Computed values

With a collision-limit estimate on PBE0-D3(BJ), we obtain for the gas-phase reaction ZnCpCl → ZnCl + Cp (remark: not checked against measurements) a common logarithm of an upper bound on the high-pressure-limit rate constant in s⁻¹ at 200 °C of -10.6, a common logarithm of an upper bound on the high-pressure-limit rate constant in s⁻¹ at 300 °C of -5.4 and a common logarithm of an upper bound on the high-pressure-limit rate constant in s⁻¹ at 400 °C of -1.7.
With r²SCAN+rVV10, we obtain for a parallel bilayer of CdI2-type PbCl2 on InSe in AbbA AbC stacking (sites lettered from the bottom, anions in capitals, strained to a common lattice) (remark: not checked against measurements) a relative energy (AbbA BcA stacking taken as zero) of 73.12 meV per unit cell, an interlayer gap Δz between the interfacial atomic planes of 3.770 Å and a change in electrostatic potential from the bottom vacuum to the top vacuum of 21.4 mV.
Calculations on PhSH adsorbed on amorphous HfO2 with 6.7 OH per nm² (coverage 0.84 per nm², intact) with rev-vdW-DF2//r²SCAN+rVV10 (remark: not checked against measurements; one small patch, and a learned potential made the glass) yield an energy of adsorption, negative when adsorption is favorable of -0.89 eV.
With r²SCAN-D4//ωB97X-D3(BJ), we obtain for the gas-phase reaction between MoOCl4 and SiH4 yielding the addition product MoH(SiH3O)Cl4 (remark: not checked against measurements; a species has a lower, rearranged form) a 298 K reaction enthalpy of 11.5 kJ/mol.
Calculations on yttrium substituting for zirconium (Y_Zr) in zircon (ZrSiO4) (in the growth that favours it most, with chemical potentials relative to the elements of -8.33 eV for Y and -9.04 eV for Zr) with r²SCAN with HSE06 band edges (remark: not checked against measurements) yield a formation energy in the +1 charge state with the Fermi level at the valence band maximum of 2.35 eV, a formation energy in the -1 charge state with the Fermi level at the valence band maximum of 2.93 eV and a formation energy with the Fermi level at midgap of -0.29 eV.
Calculations on an Ga3≡N• dangling bond near the Si3N4/polar GaN interfaces (0.8 Å into the GaN from interface 2, the N face, (000-1), of GaN against Si3N4, total charge +1, reaction: N-H + H on an anion → bare N + H2) with HSE06 hybrid DFT (remark: one path at one site in one model; a doubtful saddle; no saddle lies above both ends; a lower spin state wasn't relaxed; not checked against measurements) yield a transition-state energy relative to an isolated neutral dangling bond, gas-phase H2 and a hole at the valence-band maximum of GaN of -0.17 eV.
Calculations on single Na atom on free-standing ML 1T-SnS2 with a top-bottom S vacancy pair at the shortest possible separation (where it lands) with r²SCAN+rVV10 (remark: this method missed its lab check) yield an absolute out-of-plane displacement from the sheet mid-plane of 3.02 Å.
With ωB97M-V//ωB97X-D3(BJ), we obtain for the gas-phase dissociation Ru(CO)3(NMe3)⁻ → Ru(CO)2(NMe3)⁻ + CO (remark: not checked against measurements) a ΔE_diss(0 K) of 1.70 eV.